transition-state theory on optB88-vdW//r2SCAN+rVV10 (no better than guessing on published processes) gives the initial uptake of (1-ethyl-1,4-cyclohexadiene)(ethylbenzene)ruthenium after the inhibitor butylphosphonic acid (100 Pa; a layer with a one-molecule gap in each cell wherever it stays) on clean TiN(100) vs. a-SiO2 with 4.1 OH/nm² (precursor at 10 Pa) (remark: r2SCAN+rVV10 missed its lab check on sticking probabilities; first steps on ideal surfaces, not a film's selectivity; one patch of a glass that a learned potential made; the limits are for a further step that takes 1 s or no time; the reference surface relaxed to a lower form; the slab has a lower form; this approach missed its lab check on selectivity; uptake on SiO2 is rough; uptake on TiN(100) may be too low) a lower limit of log10 of the uptake rate on TiN(100) over that on SiO2 (150 °C) of -64.7, a lower limit of log10 of the uptake rate on TiN(100) over that on SiO2 (250 °C) of -42.2, a lower limit of log10 of the uptake rate on TiN(100) over that on SiO2 (350 °C) of -35.2, a upper limit of log10 of the uptake rate on TiN(100) over that on SiO2 (150 °C) of -40.3, a upper limit of log10 of the uptake rate on TiN(100) over that on SiO2 (250 °C) of -33.7 and a upper limit of log10 of the uptake rate on TiN(100) over that on SiO2 (350 °C) of -29.1.